Calculated properties

Crystal & System & Functional & Remark & Initial-state part of the C 1s shift (relative to C bonded to O and 3 C in gaseous tBuOH, after adding the adsorbate-free surface's work function) [eV] \\
\hline
Ru(0001) surface with a 1/4 ML p(2×2) oxygen adlayer in hcp hollow sites & C atom (bonded to O and 3 C) of intact adsorbed tBuOH, surface coverage 0.99 nm⁻² & r2SCAN ΔSCF on r2SCAN+rVV10 geometries & not checked against measurements & 1.49 \\